Q: What does DFT (PBE) give for the (110) face of ordered Si0.5Sn0.5 [F-43m, No. 216] (10.7 Å film with H-terminated surfaces)?
A: The EA is 3.61 eV.

Q: What does revPBE give for the (100) face of ordered Mg0.75Zn0.25O [I4/mmm, No. 139] (t_film = 10.7 Å)?
A: The EA is 2.24 eV.

Task: estimate the DFT (PBE) result for the (110) face of lead telluride [Fm-3m, No. 225] (t_film = 4.5 Å).
Answer: EA 3.54 eV
Experiment gives PbTe (Fm-3m) an electron affinity of 4.6 eV.

Task: estimate the hybrid DFT (HSE06) result for the (10-10) face of ordered Ge0.75Sn0.25 [P-3m1, No. 164] (14.4 Å film with H-terminated surfaces).
Answer: EA 3.78 eV

Task: estimate the r²SCAN+D3(BJ) result for a 2D sheet of CaCdCl4 [C2/m, No. 12] (2-layer slab).
Answer: EA 3.81 eV

Task: estimate the DFT (PBE) result for the (110) face of zinc-blende cadmium sulfide (t_film = 16.5 Å).
Answer: EA 4.65 eV
Measurements on CdS (P63mc) find an electron affinity of 4.5 eV (approximate value).

Task: estimate the DFT (PBE) result for the (010) face of Al3PAsSb [Cm, No. 8] (t_film = 4.1 Å).
Answer: EA 3.55 eV

Task: estimate the DFT-LDA result for the (11-20) face of CdSiNSb [P3m1, No. 156] (t_film = 3.9 Å).
Answer: EA 3.46 eV

Q: What does DFT (PBEsol) give for the (010) face of ordered Hf0.5Ti0.5O2 [Pc, No. 7] (t_film = 10.0 Å)?
A: The EA is 4.45 eV.

Task: estimate the PBE+D3 result for a 2D sheet of In5GaSe6 [Cm, No. 8] (layer count 1) (remark: doubtful).
Answer: EA 4.26 eV

Task: estimate the HSE06+D3(BJ) result for the (010) face of H-lanthanum borate [P2_1/m, No. 11] (t_film = 10.3 Å).
Answer: EA 2.00 eV

Task: estimate the HSE06@PBE result for a 2D sheet of lead selenide [Cmcm, No. 63] (layer count 1).
Answer: EA 3.06 eV
In experiments on PbSe (Fm-3m), the electron affinity is 4.2 eV.

Q: What does PBE+D3(BJ) give for the (11-20) surface of CSi3 [P3m1] (6.8 Å film)?
A: The EA is 4.50 eV.

Task: estimate the HSE06@PBE result for the (100) face of ordered Ge0.25Si0.75 [Pmn2_1, No. 31] (11.6 Å film with H-terminated surfaces).
Answer: EA 3.35 eV

Q: What does PBE0@PBE give for a 2D sheet of arsenic triselenide [C2/m, No. 12] (2-layer slab)?
A: The EA is 3.95 eV.

Q: What does PBE+D3 give for a 2D sheet of 1T-tin disulfide (5-layer slab)?
A: The EA is 5.63 eV.
In experiments on SnS2 (P-3m1), the electron affinity is 4.16 eV (single crystal, 300 K, slight surface contamination, possible band bending, XPS and IPES).